First-principles data

## Co₂Ni₄Cu (space group R3̄m)
r²SCAN results
magnetic moment: 0.9 μB/atom

## Fe3Pt3Cu2 (space group Immm)
r²SCAN results
magnetic moment: 1.3 μB/atom

## Rb₂KPdO₂ (space group Pnnm)
r2SCAN+rVV10 results
magnetic moment: 0.0 μB/atom

## Ba₄Gd₂Cd₃S₁₀ (space group Cmc2₁)
r2SCAN+rVV10 results
magnetic moment: 0.0 μB/atom

## Co₅Rh (space group Amm2)
r²SCAN results
magnetic moment: 1.7 μB/atom

## AgPuF₅ (space group C2/c)
r²SCAN results
magnetic moment: 0.6 μB/atom

## MgV₄O₁₀ (space group Pmm2)
r2SCAN+U results
magnetic moment: 0.0 μB/atom

## LaPtAlO₆ (space group P312)
r²SCAN results
magnetic moment: 0.0 μB/atom

## Ba₃MnPaS₆ (space group R3̄c)
r2SCAN+rVV10 results
magnetic moment: 0.0 μB/atom

## TlUBr5 (space group C2/c)
r2SCAN+U results
magnetic moment: 0.0 μB/atom

## PaFeAsN (space group P4/nmm)
r²SCAN results
magnetic moment: 0.7 μB/atom

## ordered MnSb₀.₂₅As₀.₇₅ (space group P6̄m2)
r²SCAN results
magnetic moment: 1.9 μB/atom

## CaFeGa₄ (space group Pmma)
r²SCAN results
magnetic moment: 0.0 μB/atom

## V₃FeRu₂ (space group Cmmm)
r²SCAN results
magnetic moment: 0.0 μB/atom

## LaCoNiAs₂ (space group I4̄m2)
r²SCAN results
magnetic moment: 0.0 μB/atom

## Tl₈PaSe₆ (space group R3̄)
r2SCAN+rVV10 results
magnetic moment: 0.1 μB/atom

## Hf₄FeZn₃ (space group P4/mmm)
r²SCAN results
magnetic moment: 0.0 μB/atom

## Mn₃O₂F₄ (space group C2)
r2SCAN+U results
magnetic moment: 1.4 μB/atom

## La₅Ge₂Si (space group I4/mcm)
r²SCAN results
magnetic moment: 0.1 μB/atom

## K₃Ce₃ZrS₈ (space group R3̄m)
r2SCAN+rVV10 results
magnetic moment: 0.1 μB/atom

## NiTi₄S₈ (space group R3̄m)
r²SCAN results
magnetic moment: 0.0 μB/atom

## Mn₂Pd₈Ga (space group Immm)
r²SCAN results
magnetic moment: 0.0 μB/atom

## EuHgPb (space group P6₃mc)
r²SCAN results
magnetic moment: 0.0 μB/atom

## CoSn4Bi (space group C2/c)
r²SCAN results
magnetic moment: 0.1 μB/atom